First-principles data

With PBEsol, we obtain for C_i^{×} in TiCo2Al5 (space group I4/mmm) (simulation box of 32 atoms) a near-Fermi-level density of states (DOS, window half-width ≈ 0.4 eV) of 0.445 states/eV per atom.